{"compound": "BiSb₆As", "space_group": "R3m", "method": "r²SCAN", "average volume per atom [Å³ per atom]": 31.2}
{"compound": "Pt₃B₂", "space_group": "R3̄c", "method": "r²SCAN", "average volume per atom [Å³ per atom]": 12.3}